a free-standing (011) film of 12 cation layers cut from monoclinic (P21/c) Hf0.5Zr0.5O2, Hf and Zr in alternate planes, bare by r2SCAN+rVV10 (remark: not checked against measurements) → diagonal component of the surface stress tensor along the 5.11 Å cell edge (tension positive) -1.51 N/m, surface stress perpendicular to the 5.11 Å cell edge (tensile positive) 2.10 N/m, unsigned shear surface stress along the cell's 5.11 Å side 0.24 N/m